γ-glycine (C2H5O2N) (P31) was studied in r2SCAN+rVV10 shifted to the HSE06 gap, where its onset of direct absorption at 1 per μm equals 7.02 eV, its theoretical onset above band gap equals 0.15 eV, its onset of direct absorption at 10 per μm equals 7.50 eV, its direct absorption at 589 nm equals 0.00 per μm and its efficiency of an ideal solar cell 0.5 μm thick by direct absorption equals 0.0 %. Within r2SCAN+rVV10 shifted to the HSE06 gap, K<sub>3</sub>Ac<sub>3</sub>ZrS<sub>8</sub> (R-3m) is found to have an onset of direct absorption at 1 per μm of 3.19 eV, a theoretical onset above band gap of 0.08 eV, an onset of direct absorption at 10 per μm of 3.53 eV, a direct absorption at 589 nm of 0.00 per μm and an efficiency of an ideal solar cell 0.5 μm thick by direct absorption of 2.9 %. Within r2SCAN+rVV10 shifted to the HSE06 gap, K<sub>3</sub>Tb<sub>2</sub>DySe<sub>6</sub> (C2/m) (remark: 4f levels left out) is found to have an onset of direct absorption at 1 per μm of 3.49 eV, a theoretical onset above band gap of 0.80 eV, an onset of direct absorption at 10 per μm of 3.59 eV, a direct absorption at 589 nm of 0.00 per μm and an efficiency of an ideal solar cell 0.5 μm thick by direct absorption of 1.0 %. Sr10N5BrCl4 (R-3m) was studied in r2SCAN shifted to the HSE06 gap, where its onset of direct absorption at 1 per μm equals 2.95 eV, its theoretical onset above band gap equals 0.02 eV, its onset of direct absorption at 10 per μm equals 3.68 eV, its direct absorption at 589 nm equals 0.00 per μm and its efficiency of an ideal solar cell 0.5 μm thick by direct absorption equals 5.2 %. Tl2PmP2S7 (C2/m) was studied in r2SCAN+rVV10 shifted to the HSE06 gap (remark: 4f levels left out), where its onset of direct absorption at 1 per μm equals 3.42 eV, its theoretical onset above band gap equals 0.40 eV, its onset of direct absorption at 10 per μm equals 4.02 eV, its direct absorption at 589 nm equals 0.00 per μm and its efficiency of an ideal solar cell 0.5 μm thick by direct absorption equals 2.1 %. Within r2SCAN+rVV10 shifted to the HSE06 gap, C<sub>6</sub>H<sub>18</sub>I<sub>6</sub>N<sub>2</sub>Pb (P2<sub>1</sub>/c) is found to have an onset of direct absorption at 1 per μm of 2.89 eV, a theoretical onset above band gap of 0.03 eV, an onset of direct absorption at 10 per μm of 3.42 eV, a direct absorption at 589 nm of 0.00 per μm and an efficiency of an ideal solar cell 0.5 μm thick by direct absorption of 5.8 %. Ca2TiO(PO4)2 (Cc) was studied in r2SCAN shifted to the HSE06 gap, where its onset of direct absorption at 1 per μm equals 4.64 eV, its theoretical onset above band gap equals 0.02 eV, its onset of direct absorption at 10 per μm equals 5.03 eV, its direct absorption at 589 nm equals 0.00 per μm and its efficiency of an ideal solar cell 0.5 μm thick by direct absorption equals 0.0 %. NaMn<sub>2</sub>VF<sub>8</sub> (Cmmm) was studied in r2SCAN+U shifted to the HSE06 gap, where its onset of direct absorption at 1 per μm equals 3.79 eV, its theoretical onset above band gap equals 0.39 eV, its onset of direct absorption at 10 per μm equals 3.84 eV, its direct absorption at 589 nm equals 0.00 per μm and its efficiency of an ideal solar cell 0.5 μm thick by direct absorption equals 0.3 %. Within r2SCAN+rVV10 shifted to the HSE06 gap, Ag2PbZrCl8 (P-1) is found to have an onset of direct absorption at 1 per μm of 3.17 eV, a theoretical onset above band gap of 0.01 eV, an onset of direct absorption at 10 per μm of 3.88 eV, a direct absorption at 589 nm of 0.00 per μm and an efficiency of an ideal solar cell 0.5 μm thick by direct absorption of 2.9 %. Li2CaMnI6 (R3) was studied in r2SCAN+U+rVV10 shifted to the HSE06 gap, where its onset of direct absorption at 1 per μm equals 4.37 eV, its theoretical onset above band gap equals 0.13 eV, its onset of direct absorption at 10 per μm equals 4.60 eV, its direct absorption at 589 nm equals 0.00 per μm and its efficiency of an ideal solar cell 0.5 μm thick by direct absorption equals 0.0 %. Within r2SCAN+rVV10 shifted to the HSE06 gap, C<sub>10</sub>H<sub>11</sub>ClN<sub>2</sub>O<sub>2</sub>S (P-1) is found to have an onset of direct absorption at 1 per μm of 3.88 eV, a theoretical onset above band gap of 0.01 eV, an onset of direct absorption at 10 per μm of 3.89 eV, a direct absorption at 589 nm of 0.00 per μm and an efficiency of an ideal solar cell 0.5 μm thick by direct absorption of 0.1 %. Within r2SCAN shifted to the HSE06 gap, Rb<sub>4</sub>U<sub>5</sub>O<sub>16</sub>Cl<sub>2</sub> (P2<sub>1</sub>/c) is found to have an onset of direct absorption at 1 per μm of 4.00 eV, a theoretical onset above band gap of 0.54 eV, an onset of direct absorption at 10 per μm of 4.32 eV, a direct absorption at 589 nm of 0.00 per μm and an efficiency of an ideal solar cell 0.5 μm thick by direct absorption of 0.1 %. CsCuF<sub>4</sub> (I4/mcm) was studied in r2SCAN shifted to the HSE06 gap, where its onset of direct absorption at 1 per μm equals 4.23 eV, its theoretical onset above band gap equals 0.08 eV, its onset of direct absorption at 10 per μm equals 5.22 eV, its direct absorption at 589 nm equals 0.00 per μm and its efficiency of an ideal solar cell 0.5 μm thick by direct absorption equals 0.0 %. Within r2SCAN+rVV10 shifted to the HSE06 gap, VF5 (Pnma) is found to have an onset of direct absorption at 1 per μm of 4.88 eV, a theoretical onset above band gap of 0.10 eV, an onset of direct absorption at 10 per μm of 5.39 eV, a direct absorption at 589 nm of 0.00 per μm and an efficiency of an ideal solar cell 0.5 μm thick by direct absorption of 0.0 %. C12H16K2N12O16Zn (C2/m) was studied in r2SCAN+rVV10 shifted to the HSE06 gap, where its onset of direct absorption at 1 per μm equals 6.36 eV, its theoretical onset above band gap equals 0.19 eV, its onset of direct absorption at 10 per μm equals 6.49 eV, its direct absorption at 589 nm equals 0.00 per μm and its efficiency of an ideal solar cell 0.5 μm thick by direct absorption equals 0.0 %. C<sub>30</sub>H<sub>40</sub>S<sub>2</sub> (P-1) was studied in r2SCAN+rVV10 shifted to the HSE06 gap, where its onset of direct absorption at 1 per μm equals 3.65 eV, its theoretical onset above band gap equals 0.18 eV, its onset of direct absorption at 10 per μm equals 3.65 eV, its direct absorption at 589 nm equals 0.00 per μm and its efficiency of an ideal solar cell 0.5 μm thick by direct absorption equals 0.7 %. Within r2SCAN+U shifted to the HSE06 gap, Cs3VF6 (P21/c) is found to have an onset of direct absorption at 1 per μm of 7.04 eV, a theoretical onset above band gap of 3.31 eV, an onset of direct absorption at 10 per μm of 7.62 eV, a direct absorption at 589 nm of 0.00 per μm and an efficiency of an ideal solar cell 0.5 μm thick by direct absorption of 0.1 %. Sn<sub>3</sub>O<sub>2</sub>F<sub>2</sub> (Pnma) was studied in r2SCAN+rVV10 shifted to the HSE06 gap, where its onset of direct absorption at 1 per μm equals 3.44 eV, its theoretical onset above band gap equals 0.23 eV, its onset of direct absorption at 10 per μm equals 3.61 eV, its direct absorption at 589 nm equals 0.00 per μm and its efficiency of an ideal solar cell 0.5 μm thick by direct absorption equals 1.5 %. Within r2SCAN+U+rVV10 shifted to the HSE06 gap, KTlMnCl4 (P21/m) is found to have an onset of direct absorption at 1 per μm of 5.14 eV, a theoretical onset above band gap of 0.05 eV, an onset of direct absorption at 10 per μm of 5.34 eV, a direct absorption at 589 nm of 0.00 per μm and an efficiency of an ideal solar cell 0.5 μm thick by direct absorption of 0.0 %. Within r2SCAN+U shifted to the HSE06 gap, Ag<sub>2</sub>NiPdF<sub>6</sub> (P-1) is found to have an onset of direct absorption at 1 per μm of 3.12 eV, a theoretical onset above band gap of 0.14 eV, an onset of direct absorption at 10 per μm of 3.98 eV, a direct absorption at 589 nm of 0.00 per μm and an efficiency of an ideal solar cell 0.5 μm thick by direct absorption of 3.3 %. In<sub>2</sub>HfO<sub>5</sub> (Pnma) was studied in r2SCAN shifted to the HSE06 gap, where its onset of direct absorption at 1 per μm equals 3.31 eV, its theoretical onset above band gap equals 0.19 eV, its onset of direct absorption at 10 per μm equals 4.34 eV, its direct absorption at 589 nm equals 0.00 per μm and its efficiency of an ideal solar cell 0.5 μm thick by direct absorption equals 2.0 %. CsKSiO<sub>3</sub> (P-1) was studied in r2SCAN shifted to the HSE06 gap, where its onset of direct absorption at 1 per μm equals 6.66 eV, its theoretical onset above band gap equals 1.04 eV, its onset of direct absorption at 10 per μm equals 7.24 eV, its direct absorption at 589 nm equals 0.00 per μm and its efficiency of an ideal solar cell 0.5 μm thick by direct absorption equals 0.0 %. Within r2SCAN shifted to the HSE06 gap, RbGaMo<sub>2</sub>O<sub>8</sub> (P-3m1) is found to have an onset of direct absorption at 1 per μm of 5.76 eV, a theoretical onset above band gap of 0.22 eV, an onset of direct absorption at 10 per μm of 5.83 eV, a direct absorption at 589 nm of 0.00 per μm and an efficiency of an ideal solar cell 0.5 μm thick by direct absorption of 0.0 %. Within r2SCAN+U shifted to the HSE06 gap, NaMgMn2O4 (P-1) is found to have an onset of direct absorption at 1 per μm of 3.22 eV, a theoretical onset above band gap of 0.41 eV, an onset of direct absorption at 10 per μm of 4.96 eV, a direct absorption at 589 nm of 0.00 per μm and an efficiency of an ideal solar cell 0.5 μm thick by direct absorption of 2.2 %.